{"formula": "otherwise Cl-terminated Si(001)-(2×1)", "case": "reaction SiH2Cl2(g) → SiHCl2* + H* (dissociative adsorption) at the two atoms of one dimer (bare Si and bare Si), periodic surface cell, 2.36 nm²", "xc": "HSE06-D3(BJ)//r2SCAN+rVV10", "remark": "not checked against measurements", "adsorption energy before reaction (negative if bound) [eV]": -0.83, "energy change on going from the separated reactants to the product [eV]": -2.45}
{"formula": "α-cristobalite SiO2(101) with 4.9 single silanols per nm²", "case": "etch step (*O)2SiCl2 + HF(g) → (*O)SiCl2F + *OH (HF breaking the Si-O back bond; once the site has reacted with 1 HCl), 1.63 nm² cell", "xc": "r2SCAN+rVV10", "remark": "not checked against measurements", "reactant adsorption energy (negative if bound) [eV]": -0.64, "E_rxn (product minus isolated reactants) [eV]": -0.05, "relative energy of the product at the best site found (separated reactants as zero) [eV]": -0.55}